## BiTeSe4 [#10], sheet, layer number N = 1
r2SCAN+D3(BJ) results
energy of formation: 0.01 eV/atom